Formula, Space group, System, Theory, Result
ZnO, -, "Zn-site Si paired with a Zn vacancy (Si_Zn–V_Zn), charge +1, spin 1/2, about C1 symmetry, nucleus: Zn with 4 O at 1.94 to 2.00 Å, 2.0 Å from the atom with the most spin, the higher in isotropic coupling's size of 2 such", HSE06 hybrid DFT, eQV_zz/h (⁶⁷Zn) 16.7 MHz; quadrupolar asymmetry parameter ηQ 0.36; Voronoi atomic spin population ρ 0.006 electrons; atomic s spin population ρs (PAW sphere) -0.005 electrons; p-projected spin magnetization within the atom's PAW sphere -0.006 electrons; integrated d spin density inside the atomic PAW sphere 0.016 electrons
InGaZnO4, P2/m, "Mg on Zn's site next to interstitial O, Ga and Zn ordered in rows, charge +1, spin 1/2, about Cs symmetry, nucleus: Zn with 4 O at 1.98 to 2.00 Å, 3.08 Å from the atom with the most spin, mean of 2 alike", PBEsol on HSE06 geometries, eQV_zz/h (⁶⁷Zn) 5.36 MHz; Voronoi atomic spin population ρ 0.000 electrons